BLYP predicts that tetragonal Tl2MnSnTe4 (thallium manganese tin telluride) in I-42m (+1% biaxial strain in the (001) plane) has a total magnetic moment per atom of 0.00 μB per atom.